Within DFT-r2SCAN, KAuF4 [Cc] is found to have a magnetic moment per atom of 0.0 μB per atom.
Within DFT-r2SCAN, MgPt2Sm2 [P4/mbm] is found to have a ΔEf of -1.1 eV/atom.
Within G0W0 from r2SCAN (with r2SCAN's spin-orbit coupling added), ILuO [P4/nmm] is found to have a calculated direct bandgap Eg,dir (G0W0 with SOC) of 5.20 eV and a calculated difference between the direct and fundamental band gaps (G0W0+SOC) of 0.17 eV.
Br2MgO6 [Fdd2] was studied in DFT-HSE06, where its calculated bandgap energy equals 5.6 eV.
Within r2SCAN+rVV10, As4Be4LiRb3 [P21/m] is found to have a ΔEf of -0.5 eV/atom.
As2Te3 [Cm] was studied in the learned potential PET-MAD, where its energy above the crystal of the most stable alternative structure found, with both relaxed and evaluated by a machine-learned potential equals -12 meV per atom.
Within DFT-HSE06, NO2YZr [R3m] is found to have a calculated Eg^dir of 3.33 eV.
Cl6LiMnW [P312] was studied in r2SCAN+U (remark: the magnetic order is undecided), where its maximum local magnetic moment equals 4.49 μ_B, its μ_0M_s equals 0.11 T and its energy of the lowest non-ferromagnetic order relative to the ferromagnetic state equals -5 meV per magnetic atom.
AlB2CoO6 [R-3] was studied in DFT-PBE, where its calculated bandgap energy equals 1.3 eV.
Within r2SCAN+rVV10, KS2Ti [R-3m] (remark: the magnetic order is undecided) is found to have a maximum local magnetic moment of 0.77 μ_B, a μ_0M_s of 0.00 T, a magnitude of the spin polarization at the Fermi level of 0.0 % and an energy of the lowest non-ferromagnetic order relative to the ferromagnetic state of -1 meV per magnetic atom.
Within DFT-r2SCAN, Ag3SbS4 [Pmn21] is found to have a calculated bandgap energy of 0.5 eV.
Within r2SCAN+rVV10, Pd2SSe3 [P21] is found to have a magnetic moment per atom of 0.0 μB per atom.
Within a learned potential, on a structure that the potential relaxed and DFT didn't, CuO2V [P63/mmc] is found to have a mean atomic volume of the structure optimised with a machine-learned potential and not with DFT of 11.19 Å^3/atom, a MLFF formation energy E_form of the MLFF-optimised structure without DFT re-optimisation of -1.839 eV/atom and a ΔE_MLIP vs. competing phases (MLIP-relaxed, not DFT-relaxed) of 21 meV per atom.
Ba2ThP2S [P-3m1] was studied in r2SCAN+rVV10, where its ΔEf equals -1.9 eV/atom.
Within DFT-r2SCAN, CeCoCu [Cmcm] is found to have a magnetic moment per atom of 0.0 μB per atom.
Experiment gives BrCu (F-43m) a formation enthalpy of -25 kcal/mol (298 K). Within r2SCAN+D4, BrCu [Cmcm] is found to have a ΔEf of -0.2 eV/atom.
Within DFT-r2SCAN, K2Mo3O12Sr2 [P1] (without spin polarization) is found to have an atomic volume of 19 Å^3/atom.
Within GW (G0W0 from r2SCAN), AlBr6Cs2Rb [Fm-3m] (start: r²SCAN) is found to have a calculated bandgap energy of 6.4 eV.
Au3Te4Tl4 [P2/m] was studied in r2SCAN+rVV10, where its ΔEf equals -0.2 eV/atom.
Mg2N2Zn [I4/mmm] was studied in AFQMC on cohesion (against r2SCAN), where its ΔE_coh (AFQMC − DFT) equals -0.10 eV/atom.
Within DFT-r2SCAN, Be3CrSc2 [P63/mmc] (without spin polarization) is found to have a G of 34 GPa and an elastic modulus of 91 GPa.
Ca3HfO6Pb [R-3c] was studied in DFT-r2SCAN, where its ΔEf equals -2.8 eV/atom.
Within DFT-r2SCAN, CsMnNbSe4 [I-4] is found to have an atomic volume of 34 Å^3/atom.
Within AFQMC on cohesion (with the RPA's size correction), BCaLiO3 [P-1] is found to have a cohesive energy from auxiliary-field quantum Monte Carlo of 5.84 eV/atom and a relative correlation contribution to the cohesive energy of 28 %.
Co4Mn2SiW [P4/mmm] was studied in DFT-r2SCAN, where its atomic volume equals 12 Å^3/atom.
Mn3Rh4Sb3 [P-3m1] was studied in r2SCAN+rVV10, where its maximum local magnetic moment equals 4.01 μ_B, its μ_0M_s equals 0.86 T, its magnitude of the spin polarization at the Fermi level equals 51 % and its energy of the lowest non-ferromagnetic order relative to the ferromagnetic state equals 40 meV per magnetic atom.
Lu6Sb2V [P-62m] (pair: Sb V) was studied in PET-OMATPES, in a cluster expansion on structures that the potential relaxed and DFT didn't, where its antisite fraction at 1000 K from an MLIP-based cluster expansion equals 0.0 % and its ordering energy ΔE_ord (CE trained on ML potential energies) equals 91 meV per atom.
Within DFT-HSE06, F6Ni2Pd [P42/mnm] is found to have a calculated Eg^dir of 3.94 eV.
Within r2SCAN with spin-orbit coupling, ZnIn2Te4 [I-4] is found to have an energy separation between the valence-band maximum and the split-off band in r2SCAN of 0.805 eV, a r2SCAN spin splitting at the valence band maximum of 1 meV, a Rashba spin-orbit coupling strength at the top of the valence band in r2SCAN of 0.18 eV Å, a CB-edge spin splitting Δc from r2SCAN of 2 meV and a r2SCAN Rashba coefficient αR at the CBM of 0.25 eV Å.
NaBeN [Cmce] was studied in r2SCAN+rVV10, where its ΔEf equals -0.8 eV/atom.
CeMg8Zn [C2/m] was studied in DFT-r2SCAN, where its ΔEf equals 0.0 eV/atom.
Within DFT-HSE06, Rb2Te7 [R-3] is found to have a calculated Eg^dir of 0.81 eV.